{"compound": "reduced-density amorphous InGaZnO4 (ρ = 5.24 g cm⁻³)", "system": "Ga atom (bonded to 4 O; 3.35 Å from the defect) at an O vacancy holding two H (charge +2; as one H on metal and a hydroxyl; the missing O was bonded to 2 In and 2 Zn; nearest metals Zn at 1.9 Å, Zn at 2.0 Å, In at 2.3 Å, In at 2.7 Å and Ga at 3.5 Å)", "method": "HSE06 on r2SCAN geometries", "remark": "such values missed their lab check; a learned potential made the glass", "quadrupole interaction constant C_Q of the ⁷¹Ga nucleus [MHz]": 12.6}